Computed values

PBE0-D3(BJ) run on gas-phase reaction GeMe3(NMe2) → GeHMe3 + MeN=CH2 (remark: not checked against measurements) finished: ΔH‡_298K for a single step = 329.6 kJ/mol, entropy of activation at 298 K and 1 bar (one step) = 0 J/(mol K)